{"formula": "AuIn2", "sg": "Fm-3m", "xc": "RPBE + Boltzmann transport", "remark": "the same calculation in r2SCAN missed its lab check", "electron mean free path at 295 K, as ρλ over the phonon-limited resistivity [nm]": 12.4, "current-weighted electron mean free path at 295 K [nm]": 12.9}
{"formula": "trigonal Te", "sg": "P3121", "case": "interstitial B", "xc": "HSE06", "remark": "this charge state isn't settled", "distance from the B atom to its nearest neighbour, Te (charge +3) [Å]": 2.20, "distance from the B atom to its nearest neighbour, Te (charge +1) [Å]": 2.18, "distance from the B atom to its nearest neighbour, Te (charge 0) [Å]": 2.20, "distance from the B atom to its nearest neighbour, Te (charge -1) [Å]": 2.21}
{"formula": "reaction MoOCl4* + Si* → MoOCl3* + SiCl* on Mo/Si-terminated tetragonal MoSi2(110)", "xc": "RPBE//rev-vdW-DF2", "remark": "this method puts whole depositions too far uphill", "reaction energy (each species adsorbed separately) [eV]": -0.52}
{"formula": "alpha-quartz O2Si", "sg": "No. 154", "case": "O vacancy defect adjacent to P incorporated on the Si sublattice, charge 0, spin 1/2, about C1 symmetry, nucleus: O with 2 Si at 1.62 to 1.64 Å, 1.64 Å from the atom with the most spin", "xc": "HSE06", "isotropic ¹⁷O hyperfine coupling a [MHz]": -42.1, "axial ¹⁷O hyperfine coupling b (A∥ = a + 2b) [MHz]": -3.20, "quadrupole coupling eQVzz/h of ¹⁷O [MHz]": -5.71, "field-gradient asymmetry η": 0.21, "net spin on the atom (in its Voronoi cell) [electrons]": 0.022, "net s spin on the atom (in its PAW sphere) [electrons]": 0.005}
{"formula": "ZrF4 (β polymorph), (100) surface", "case": "reaction Zr* + 4 F* + 4 Zn(C2H5)2(g) → Zr vacancy + Zr(C2H5)4(g) + 4 ZnF(C2H5)(g) at a top Zr atom (originally bonded to 6 F), 1.54 nm² cell", "xc": "r2SCAN+rVV10", "remark": "this method missed its lab check on which materials etch", "overall reaction energy per atom removed [eV]": 8.47}
{"formula": "initially unpassivated tungsten (110) surface with oxygen adsorbed to an areal density of 14.2 atoms/nm²", "case": "reaction H2O(g) → O(surface) + H2(g), 0.85 nm² cell", "xc": "rev-vdW-DF2//r2SCAN+rVV10", "remark": "r2SCAN+rVV10 missed its lab check", "mean reaction energy (from zero up to this coverage) [eV]": -1.64}
{"formula": "Si(100)-(2×1) with two Cl per dimer, one on each dimer atom", "case": "reaction B2H6 → B2H5* + H* (opening one of the surface's Si-Si bonds), 1.18 nm² cell", "xc": "optB88-vdW//r2SCAN+rVV10", "remark": "r2SCAN+rVV10 missed its lab check on barriers", "activation barrier (from the adsorbed state) [eV]": 2.59, "transition-state energy (relative to the separated reactants) [eV]": 2.34}
{"formula": "an isolated pair of neutral Ba and W atoms", "case": "lowest electronic state found, relative to the separate atoms", "xc": "scalar-relativistic r2SCAN", "remark": "not checked against measurements", "interaction energy (0.9 Å apart) [eV]": 498.7, "interaction energy (1 Å apart) [eV]": 316.1, "interaction energy (1.1 Å apart) [eV]": 203.1}
{"formula": "CoAl", "sg": "Pm-3m", "case": "S migration by the interstitial mechanism", "xc": "r2SCAN", "remark": "not checked against measurements; run without spin, though r2SCAN would give the crystal moments; the small cell strains the interstitial, raising its energy; the small cell strains the saddle, raising its energy", "migration barrier for diffusion in three dimensions (without zero-point energy) [eV]": 0.58, "migration barrier for diffusion in three dimensions (with zero-point energy) [eV]": 0.56}
{"formula": "clean MgO(100) surface with an adsorbed Sn_6 cluster", "case": "lowest form found, unreacted with the surface", "xc": "PBEsol", "remark": "the same calculation in r2SCAN+rVV10 missed its lab check; the program warned about an electronic state", "binding energy per atom against free atoms (positive if bound) [eV]": 3.04}
{"formula": "gas-phase dissociative ionization e⁻ + MoO2MeCl → MoO2Me⁺ + Cl + 2 e⁻", "xc": "r2SCAN-D4//ωB97X-D3(BJ)", "remark": "not checked against measurements", "thermochemical threshold energy at 0 K [eV]": 13.15}
{"formula": "bare anatase TiO2(101)", "case": "ordered monolayer of the carboxylic acid C9H18O2 (R-COOH → RCOO* + H*, R = octyl, H* on a surface anion), 3.45 molecules per nm², 2 per cell", "xc": "rev-vdW-DF2", "remark": "this kind of calculation missed its lab check; protons moved, so the layer isn't quite the equation's product", "monolayer thickness (from the uncoated surface's top atom to the molecules', not counting H) [Å]": 8.3}